{"formula": "IrSiY2", "sg": "Amm2", "case": "under uniaxial strain of -1% in the [001] direction", "xc": "PET-OMat-S (machine-learned potential)", "V/N [Å³/atom]": 22.0}